We ran HSE06-D3(BJ)//r2SCAN+rVV10 with a ωB97M-V cluster correction on the etch step (*O)3Si(CH3) + HF(g) + NH3(g) → (*O)2SiF(CH3) + *OH + NH3(g) (HF breaking the Si-O back bond, with NH3 as the proton's relay) on amorphous SiO2 with 4.1 Si-CH3 per nm² (at the Si that starts bonded to O at 1.61, O at 1.64, O at 1.66 and C at 1.84 Å, whose 1.66 Å bond breaks, 1.45 nm² cell) (remark: not checked against measurements; may include the release of crowding strain; one patch of a glass that a learned potential made; one site of one small amorphous model) and found that its overall reaction energy (isolated reactants to isolated products) is -1.56 eV and its ΔE (separated reactants → adsorbed products) is -2.25 eV.
When single Mn atom on freestanding monolayer h-BN with a divacancy is calculated with RPBE on r2SCAN+rVV10 geometries (remark: not checked against measurements; leaving the opening costs more), the trans-sheet penetration energy barrier measured from the as-landed position is 0.13 eV.
When the reaction AsH3(g) → AsH2* + H* (dissociative adsorption; AsH2 goes to the Al atom and H to the As atom) at two bonded surface atoms (bare Al and bare As) on clean AlAs(110) (1.36 nm² cell) is calculated with HSE06-D3(BJ)//r2SCAN+rVV10 (remark: r2SCAN+rVV10 missed its lab check on barriers; a higher saddle may lie on the way), the barrier height referenced to the adsorbed state is 1.20 eV, the apparent activation energy (TS relative to the separated reactants) is 0.19 eV and the energy barrier of the reverse step is 0.63 eV.
We ran harmonic transition-state theory on RPBE//rev-vdW-DF2 on the reaction Ni(CO)* → Ni* + CO* on Ni/Si-terminated NiSi(111) precovered with 13.0 Si per nm² (1.16 nm² cell) (remark: only an estimate, as no saddle converged) and found that its log10 of the forward rate coefficient in s⁻¹ at 200 °C is -4.7, its log10 of the forward rate coefficient in s⁻¹ at 300 °C is -1.7, its log10 of the forward rate coefficient in s⁻¹ at 400 °C is 0.3 and its log10(k_rev/s⁻¹) at 300 °C, per site at unit coverages is 9.0.
We ran DFT-r2SCAN on Zr at the (10-11)[1-210] symmetric tilt grain boundary in hcp Ru (substituting on the most open Ru site, one solute atom per 0.66 nm²) (remark: this method missed its lab check) and found that its ΔE_seg (bulk Ru substitutional reference, negative = exothermic segregation) is -0.59 eV.
We ran detailed balance with unit sticking on optB88-vdW//rev-vdW-DF2 on MoCp(CO)2(NO) adsorbed on Mo(110) (remark: the same calculation in rev-vdW-DF2 missed its lab check on binding energies; some starts fell apart, so it may be short-lived) and found that its log10 of the desorption rate constant in s⁻¹ at 200 °C is -42.8, its log10 of the desorption rate constant in s⁻¹ at 300 °C is -31.7 and its log10 of the desorption rate constant in s⁻¹ at 400 °C is -23.9.
We ran LAK + Boltzmann transport with a constant mean free path on LuAg2 (I4/mmm) (r2SCAN structure) (remark: not checked against measurements) and found that its transverse orbital magnetoresistance ratio averaged over three axes for field times mean free path of 100 T nm is 0.69 %, its transverse orbital magnetoresistance ratio averaged over three axes for field times mean free path of 1000 T nm is 20 %, its three-axis-averaged longitudinal orbital magnetoresistance at Bλ = 100 T·nm is 0.26 % and its three-axis-averaged longitudinal orbital magnetoresistance at Bλ = 1000 T·nm is 11 %.
We ran detailed balance with unit sticking on r2SCAN+rVV10//rev-vdW-DF2 on CH3OH adsorbed on the W(110) surface (remark: the same calculation in rev-vdW-DF2 missed its lab check on binding energies) and found that its log10 of the desorption rate constant in s⁻¹ at 200 °C is 5.6, its log10 of the desorption rate constant in s⁻¹ at 300 °C is 7.4 and its log10 of the desorption rate constant in s⁻¹ at 400 °C is 8.6.
We ran DFT-r2SCAN on TaNiP2 (Pnma) (r2SCAN structure, axes b < a < c) and found that its a-axis ρ₀λ figure of merit in the constant-mean-free-path approximation is 21.1 ×10⁻¹⁶ Ω m², its ρλ along the b axis at constant λ is 24.6 ×10⁻¹⁶ Ω m², its product of bulk resistivity and electron mean free path for current along c, with constant mean free path is 35.1 ×10⁻¹⁶ Ω m² and its ρ_0λ from the directionally averaged conductivity in the constant-mean-free-path approximation is 25.7 ×10⁻¹⁶ Ω m².
When the C(i)–O(i) complex in 4H-CSi (4H polytype, charge -1, spin 1/2, about Cs symmetry, nucleus: C with 4 Si at 1.84 to 1.91 Å, 2.74 Å from the atom with the most spin, mean of 2 alike) is calculated with PBEsol on HSE06 geometries, the ¹³C Fermi contact term a is 30.7 MHz, the b(¹³C) (where A∥ = a + 2b) is 2.75 MHz and the spin-up minus spin-down electron count in the atom's Voronoi cell is 0.030 electrons.
When polar orthorhombic (Pca21) HfO2 with Sc on 6.25% of the cation sites and F on 3.12% of the anion sites (at zero stress, one Hf30Sc2O62F2 SQS realization, spatially uniform switching, roles of polar and spacer layers exchanged) is calculated with HSE06 on r2SCAN+rVV10 geometries (remark: another path to the same state is lower), the calculated bandgap energy (at the transition state) is 6.72 eV.
We ran ωB97M-V//ωB97X-D3(BJ) on the gas-phase dissociation SiF2BrI⁻ → SiFBrI⁻ + F (remark: not checked against measurements) and found that its reaction energy for dissociation at 0 K is 4.53 eV.
When the point defect F(N) in α-GaN (net magnetization 1 μB (q = +1), 0 μB (q = 0)) is calculated with HSE06 + one-dimensional multiphonon theory (remark: one charge is never the lowest (negative U); such values missed their lab check badly, and real capture can be far faster), the direct MPE hole capture cross section at room temperature (initial charge 0) is 6e-20 cm², the direct MPE hole capture cross section at 150 K (initial charge 0) is 4.9e-21 cm², the direct MPE hole capture cross section at 450 K (initial charge 0) is 4.3e-19 cm², the direct multiphonon hole capture coefficient at room temperature for the defect in charge state 0 is 6e-13 cm³/s and the local Arrhenius activation energy of the cross-section for capturing a hole at charge 0, near 300 K is 0.12 eV.
We ran transition-state theory on optB88-vdW//r2SCAN+rVV10 on the reaction HfCl4 → HfCl3* + Cl* at a full inhibitor layer of aniline (bound by aniline → C6H6N* + ½ H2; 4.5 per nm²) on bare TiN(100) (1.78 nm² cell, gas at 10 Pa) (remark: not checked against measurements; from a constrained structure, not a true saddle; other bonds change too; the inhibitors move aside, over an unknown barrier; with estimated vibrations) and found that its log10 of the rate constant of the reverse reaction in s⁻¹ at 250 °C is -8.1.
When B on Ge's site next to a vacancy of Si in zinc-blende SiGe (F-43m) (an ordered alloy, charge 0, spin 1/2, about Cs symmetry, nucleus: Si with 4 Ge at 2.40 to 2.41 Å, 2.4 Å from the atom with the most spin, mean of 2 alike) is calculated with DFT-HSE06 (remark: the isotropic part lacks core polarization), the isotropic hyperfine constant a(²⁹Si) is -8.00 MHz and the ²⁹Si dipolar hyperfine coupling T (A∥ = a_iso + 2T) is -4.23 MHz.
When interstitial F in an Ru(0001)-electroded amorphous SiO2 stack with an areal O excess of 1.1 nm⁻² (within the electrode, d = 3.5 Å from interface 2, 10.5×10¹³ cm^-2) is calculated with DFT-r2SCAN (remark: one site in one model), the closest-neighbor bond length of the F atom, to Ru is 1.97 Å and the net atomic charge of F from Bader analysis is -0.70 e.